Calculated properties

Within PBEsol on HSE06 geometries, an Al-for-Ga substitution paired with a Ti-for-Ga substitution (Al_Ga–Ti_Ga) in beta-Ga2O3 (charge 0, spin 1/2, on the Ga site with 6 O at a mean 2.00 Å and the Ga site with 6 O at a mean 2.00 Å, about C1 symmetry, nucleus: Ga with 4 O at 1.83 to 1.86 Å, 3.46 Å from the atom with the most spin) (remark: rough, as it's sensitive to the k-mesh; the isotropic part lacks core polarization) is found to have an A_iso(⁶⁹Ga) of 3.62 MHz and a b(⁶⁹Ga) (axial hf term, A∥ = a + 2b) of 0.35 MHz.
Within r2SCAN on HSE06 geometries, a B-for-Ga substitution paired with a Zn-for-Ga substitution (B_Ga–Zn_Ga) in GaN (charge 0, spin 1/2, about C1 symmetry, nucleus: Ga with 4 N at 1.89 to 1.95 Å, 1.94 Å from the atom with the most spin) (remark: the isotropic part lacks core polarization; in a test radical the isotropic part was over 25% off the all-electron value) is found to have an A_iso(⁶⁹Ga) of -99.6 MHz and a b(⁶⁹Ga) (axial hf term, A∥ = a + 2b) of 1.51 MHz.